At the r²SCAN level, MgPd8In2 (C2/m) shows an imaginary part of the dielectric constant due to interband transitions at 0.5 eV of 83, an imaginary part of the dielectric constant due to interband transitions at 0.75 eV of 41, an imaginary part of the dielectric constant due to interband transitions at 1 eV of 34, an imaginary part of the dielectric constant due to interband transitions at 1.25 eV of 27, an imaginary part of the dielectric constant due to interband transitions at 1.5 eV of 23 and an imaginary part of the dielectric constant due to interband transitions at 2 eV of 17. According to r²SCAN, Y6BSe3S2 (C2/m) has an imaginary part of the dielectric constant due to interband transitions at 0.5 eV of 11, an imaginary part of the dielectric constant due to interband transitions at 0.75 eV of 6.1, an imaginary part of the dielectric constant due to interband transitions at 1 eV of 6.3, an imaginary part of the dielectric constant due to interband transitions at 1.25 eV of 5.8, an imaginary part of the dielectric constant due to interband transitions at 1.5 eV of 5.5 and an imaginary part of the dielectric constant due to interband transitions at 2 eV of 5.6. At the r²SCAN level, Hf2NiPt (Amm2) shows an imaginary part of the dielectric constant due to interband transitions at 3 eV of 12 and an imaginary part of the dielectric constant due to interband transitions at 5 eV of 10. At the r²SCAN level, La4Mg3Co (P4/mmm) shows an imaginary part of the dielectric constant due to interband transitions at 0.5 eV of 66, an imaginary part of the dielectric constant due to interband transitions at 0.75 eV of 40, an imaginary part of the dielectric constant due to interband transitions at 1 eV of 34, an imaginary part of the dielectric constant due to interband transitions at 1.25 eV of 27, an imaginary part of the dielectric constant due to interband transitions at 1.5 eV of 23 and an imaginary part of the dielectric constant due to interband transitions at 2 eV of 19.